First-principles data

crystal, case, method, remark, result
bare TiN(100), "reaction Ru(tmm)(CO)3 → Ru(tmm)(CO)2* + CO* (Ru(tmm)(CO)3 = tricarbonyl(trimethylenemethane)ruthenium) at a full inhibitor layer of dichlorodimethylsilane (bound by SiMe2Cl2 → SiC2H6Cl* + Cl*; 1.7 per nm²), less one molecule per cell,, 1.78 nm² cell, gas at 10 Pa", transition-state theory on rev-vdW-DF2//r2SCAN+rVV10, "not checked against measurements; from a constrained structure, not a true saddle; its electronic state is in doubt; the product can fall back, so it assumes a further step that takes 1 s; with estimated vibrations", "log10(net TOF / s⁻¹) at 150 °C, without competing reactions -13.4; log10(net TOF / s⁻¹) at 250 °C, without competing reactions -13.5; log10(net TOF / s⁻¹) at 350 °C, without competing reactions -13.5"
clean Ru(0001), "reaction C11H19O2* + H2O → Hthd + OH* at a full inhibitor layer of 2,2,6,6-tetramethyl-3,5-heptanedione (enol) (bound by Hthd → C11H19O2* + ½ H2; 1.9 per nm²), 1.57 nm² supercell, gas pressure 10 Pa", transition-state theory on r2SCAN+rVV10, this method missed its lab check on layers' densities and losses; the reference surface relaxed to a lower form, "Arrhenius activation energy of the reaction from the adsorbed state at 250 °C 0.52 eV; log10 of the frequency factor for reaction of the adsorbed molecule in s⁻¹ at 250 °C 13.4; log10(k/s⁻¹) from the adsorbed state at 250 °C 8.4; decadic logarithm of the reverse reaction rate constant, k in s⁻¹, at 250 °C 12.3; Arrhenius desorption energy E_des of the gaseous product, T = 250 °C 1.66 eV; log10(A_des / s⁻¹) for the gaseous product at 250 °C 21.2"
"HfO2 (amorphous, bare surface)", "reaction Hf(NMe2)4 → Hf(NMe2)3* + NMe2* (Hf(NMe2)4 = tetrakis(dimethylamido)hafnium) at a full inhibitor layer of aniline (bound by aniline → C6H6N* + H*; 1.7 per nm²), less one molecule per cell,, simulation cell cross-section 1.19 nm²", ωB97M-V//r2SCAN+rVV10, "not checked against measurements; from a constrained structure, not a true saddle; one patch of a glass that a learned potential made; the constraint may raise the top; the reference layer relaxed to a lower form", "apparent activation energy relative to the separated reactants -2.41 eV; energy barrier with respect to the adsorbed state 1.06 eV; change in transition-state energy due to the inhibitor (inhibited − uninhibited, most favorable site on each) 1.37 eV"
methyl-functionalized amorphous SiO2 (model of SiOCH) with 2.8 Si-CH3/nm² and 1.4 OH/nm², "reaction O-H* + Cu(dmap)2 → O-Cu(dmap)* + Hdmap (Cu(dmap)2 = bis(1-dimethylamino-2-propoxo)copper), simulation cell cross-section 1.45 nm²", r2SCAN+rVV10, one patch of a glass that a learned potential made; the slab may have a lower form, Cu–O bond length of the newly formed bond in the product 1.80 angstrom
clean W(110), "reaction SiH3(NSi2H6) → SiH3(NSi2H6)* (between the inhibitors) at a full inhibitor layer of aniline (bound by aniline → C6H6N* + ½ H2; 2.7 per nm²), 1.48 nm² supercell, gas pressure 10 Pa", transition-state theory on rev-vdW-DF2//r2SCAN+rVV10, "not checked against measurements; from a constrained structure, not a true saddle; the inhibitors move aside, over an unknown barrier; the top may be a constrained point on the way into the layer; with estimated vibrations", log10(k/s⁻¹) from the adsorbed state at 250 °C 8.5